Computed values

formula & case & method & remark & atoms-in-molecules (AIM) charge on Hf in the ground state [e] & Bader charge on Hf in the core-hole state, including the charge of the hole [e] \\
\hline
hydroxylated monoclinic HfO2(-111), with 2.3 terminal OH and 2.3 bridging OH per nm² & surface Hf atom (bonded to 6 O, and to Se of the adsorbate; 1.7 Å below the adsorbate-free surface's top heavy atom) beside reacted H2Se (split into HSe (on Hf) and H (on O)), coverage 0.76 per nm² & r2SCAN on r2SCAN+rVV10 geometries & other products may be lower & 2.61 & 2.68 \\